Simulation summary

DFT-PBEsol run on tetragonal ordered Li₂TiSi₀.₅Ge₀.₅O₅ in P-4m2, #115 finished: formation enthalpy = -2.59 eV/atom
DFT-PBE run on MgCr4O8 in F-43m (remark: doubtful) finished: electronic density of states near the Fermi level (within about 0.4 eV) = 0.512 states/eV per atom, spin polarization around the Fermi energy = 99.93 %
PET-OMAD-S (machine-learned potential) run on ScNi2 in Fd-3m, +1% biaxial strain in the (001) plane, other dimensions held finished: strain energy per atom = 2.603 meV/atom, mean in-plane normal stress in the tension-positive convention = 3.089 GPa
DFT-PBE run on monoclinic ordered InP₀.₂₅Sb₀.₅As₀.₂₅ in Pm, #6 finished: calculated E_gap = 0.00 eV
revTPSS run on trigonal HfMoN₂ in P-3m1, #164 (remark: doubtful: it includes the strain energy of another functional's geometry) finished: formation enthalpy = -0.92 eV/atom
PBE+D3(BJ) run on monoclinic ordered Cd₀.₅Hg₀.₅ClBr in P2₁/m, #11 finished: average volume per atom = 27.7 A^3/atom
DFT (LDA) run on zinc-blende CdS in F-43m (remark: doubtful) finished: ⟨ε∞⟩ = 6.990; vs experiment: electronic permittivity = 5.27 (zincblende)
DFT-PBEsol run on cubic HfNiGe in F-43m, #216, fixed HfNiSn cell finished: Voigt–Reuss–Hill shear modulus = 64.32 GPa, E_Hill = 155.0 GPa, C11 = 164.5 GPa, C12 = 49.20 GPa, C44 = 69.18 GPa